First-principles data

At the rev-vdW-DF2 level, Bi_Se (site 3 of 5) in Pt3TeSe5 in P3m1, No. 156 (1/20 substitution) shows a density of states within about 0.4 eV of the Fermi level of 0.338 states/eV per atom.